{"formula": "CaPbOPo", "sg": "P4/nmm", "xc": "HSE06", "energy of mixing from Pb2OPo and Ca2OPo in the P4/nmm structure [meV/atom]": 139.0}